First-principles data

We ran PBEsol+U on CuMgZnAlTe4 (space group I-4, tetragonal) and found that its average volume per atom is 28.6 Å3/atom. When Na2CdSnS4 (space group I-4) (+3.38% shear strain between [110] and [001]) is calculated with r2SCAN+D3(BJ), the mean high-frequency relative permittivity is 4.156 and the n_avg (long-wavelength limit, mean over directions) is 2.039. When MoAl2 (space group Cmmm, orthorhombic) is calculated with GGA-PBEsol, the frequency of the lowest Γ-point optical mode (negative values denote imaginary frequencies) is 139.2 1/cm. When NbOClBr2 (space group C2, monoclinic) is calculated with SevenNet-l3i5+D3(BJ) (machine-learned potential), the average volume per atom is 25.2 Å3/atom. When Ca6SeTe2S3 (space group C2, monoclinic) is calculated with PET-OMAD-S (machine-learned potential), the GH is 32.42 GPa, the modulus of elasticity (Hill average) is 79.82 GPa, the maximum zone-centre vibrational frequency of the computational cell is 259.6 1/cm, the formation energy referenced to the C2/m phases of Ca6SeTe5 and Ca6SeS5 is 42.53 meV/atom, the Poisson's ratio (Hill) is 0.231 and the longitudinal acoustic velocity (polycrystalline average) is 5.067 km/s. We ran r2SCAN+D3(BJ) on Cu2Br3Cl (space group Pm, monoclinic) and found that its largest on-site spin moment is 0.525 Bohr magnetons. We ran MACE-MPA-0 (machine-learned potential) on PdAgO2 (space group Pmna, orthorhombic) and found that its average volume per atom is 14.0 Å3/atom. We ran r²SCAN on YSc2Pt6Pd3 (space group C2/m) and found that its mean density of states in a window of roughly ±0.4 eV centred on EF is 0.660 states/eV per atom, its maximum zone-centre vibrational frequency of the computational cell is 225.4 1/cm and its formation energy referenced to the P4/mmm phases of YPt2Pd and ScPt2Pd is 10.15 meV/atom. When HfZr2Co6Sn3 (space group Immm, orthorhombic) is calculated with HSE, the calculated bandgap energy is 0.00 eV. When Pd7Al (space group Fm-3m, cubic) is calculated with PET-OMat-S (machine-learned potential), the frequency of the lowest Γ-point optical mode (negative values denote imaginary frequencies) is 45.03 1/cm. We ran GGA-PBEsol on LiRh6Si4 (space group P-6m2, hexagonal) and found that its c33 is 272.4 GPa, its c44 is 106.2 GPa, its Poisson's ratio (Hill) is 0.327, its longitudinal acoustic velocity (polycrystalline average) is 6.241 km/s, its speed of sound (shear waves, polycrystal) is 3.167 km/s and its Debye temperature derived from elastic moduli is 440.3 K. When CaCuPtSi2 (space group I-4m2, tetragonal) is calculated with HSE, the bulk modulus K is 114 GPa. When MgZn7O8 (space group P3m1, trigonal) is calculated with rVV10, the calculated bandgap energy is 0.95 eV. We ran r²SCAN on ZrSnGe2O8 (space group Imm2, orthorhombic) (remark: doubtful) and found that its κl,avg (300 K) is 6.638 W/m-K and its average lattice thermal conductivity of the isotopically pure crystal at room temperature is 6.701 W/m-K. We ran r²SCAN on La2ZnHfO6 (space group R-3, rhombohedral) and found that its calculated density is 7.771 g/cm^3, its average nearest-neighbour interatomic distance is 2.130 Å, its lattice parameter a is 5.762 Å, its unit-cell parameter c is 13.77 Å and its ⟨d⟩ from the Hf site to its 6 NNs is 2.066 Å. We ran HSE on Cu3PS4 (space group Pmn21) and found that its calculated lowest direct bandgap is 2.401 eV.